Computed values

Calculations on LaInN2 (space group I-42d) with r2SCAN yield a G of 22 GPa and a Young's modulus of elasticity of 61 GPa.
Calculations on MgSc(CN2)N (space group P21/m) with r2SCAN yield an enthalpy of formation of -1.16 eV/atom.
Calculations on CoAl(BO3)2 (space group P21/c) with DD-r2SCANH yield a theoretical energy gap of 4.56 eV.
With r2SCAN, for one domain at 0 K, we obtain for YAl2N3 (space group Cmc21) an abs(d_33) of 8.9 pC/N.
Calculations on Pb3Zn3W2O12 (space group Ia-3d) with r2SCAN+U yield a bulk elastic modulus of 124 GPa.
Calculations on PbSn2Po2Te(310) surface (space group I4/mmm) with r2SCAN+rVV10 yield an E_surf of 0.37 J/m2.
Calculations on Co3RuBe4 (space group Fmm2) with r2SCAN yield a volume of 9.4 Å3/atom.
Calculations on RaHg2Po3 (space group Cmcm) with r2SCAN+D4 yield a bulk elastic modulus of 24 GPa.